* GeBi2Se2Te2, sheet: rVV10 (remark: doubtful) electron affinity 5.76 eV
* ordered MoS0.25Se1.75 (space group P3m1, No. 156), (0001) in-plane biaxial strain of -1%: HSE06@PBE theoretical band gap 1.19 eV
* ordered Hg0.25Cd0.75S0.75Se0.25 (space group P3m1, No. 156): Stillinger-Weber (force field) (remark: without LO-TO splitting) highest zone-center phonon frequency 368 cm-1
* Pb2FeTaO6 (space group P4/mmm): PBEsol (remark: not the ground state) formation energy -1.81 eV/atom
* matlockite-type SrFCl (space group P4/nmm, No. 129), (001) in-plane biaxial strain of +1.2%: revPBE theoretical smallest direct gap 6.120 eV
* SrZrSi2 (space group Amm2, No. 38), (001) in-plane biaxial strain of +1%: PBEsol longest distance from Zr to its first shell of neighbours 2.840 Å, strain normal to the (001) plane -1.429 %
* Fe2PtNi (space group Pmmm, No. 47), (001) in-plane biaxial strain of +3%: LDA net magnetic moment 1.59 μB/atom
* TaMo2ReS8 (space group Pmm2): r²SCAN+D3(BJ) longest distance from S to its first shell of neighbours 2.436 Å